r2SCAN predicts that Li7TaO6 [R3] (remark: without LO-TO splitting) has a highest phonon wavenumber at q = 0 (without LO–TO splitting) of 757 1/cm.
PBEsol gives YGaAl2N4 [Pmm2] (remark: without LO-TO splitting) a highest phonon wavenumber at q = 0 (without LO–TO splitting) of 699 1/cm.